Calculated properties

Formula, Space group, System, Method, Remark, Result
RbY3Zr2O9, P21/m, -, DFT-PBEsol, -, net moment 0.00 μB/atom
Mo2N3, P-3m1, (0001) surface, r²SCAN+rVV10, -, surface energy 1.52 J/m2
ZrSn2O4, P21/c, -, hybrid DFT (HSE06), -, calculated least direct gap 1.40 eV
CaAl2Te4, I422, -, DFT (r2SCAN), -, volume 32.1 Å³/atom
W3Mo3Te8, R-3, -, rev-vdW-DF2, -, volume 25.6 Å³/atom
LiPb4GdTh6Cl36, P1, -, r²SCAN+rVV10, the magnetic order is undecided, largest atomic moment 6.95 μB; magnetisation 0.06 T; lead of parallel spins over the best other order 0.0 meV per magnetic atom
TlYS2, R-3m, (10-14)-oriented surface, "HSE06, as a correction to r²SCAN+rVV10", -, ionisation energy by HSE06 4.47 eV; electron affinity by HSE06 2.42 eV
KTi2O4, Pmmn, -, DFT (r2SCAN), the magnetic order is undecided, largest atomic moment 0.40 μB; magnetisation 0.00 T; lead of parallel spins over the best other order 0.0 meV per magnetic atom